{"compound": "(101) surface of α-cristobalite SiO2 with a single-silanol density of 4.9 nm⁻²", "system": "surface O atom (bonded to Si, and to Mo of the adsorbate; 0.4 Å below the adsorbate-free surface's top heavy atom) beside the adsorbed product of the step O-MoCl4* + H2S → O-MoCl3(SH)* + HCl (earlier: MoCl5 binds at O-H and loses Cl as HCl), adsorbed at an areal density of 0.61/nm²", "method": "r2SCAN+rVV10", "remark": "the product may have lower forms", "O–Si bond length [Å]": 1.67, "interatomic distance of the O-Mo bond (substrate to adsorbate) [Å]": 1.81}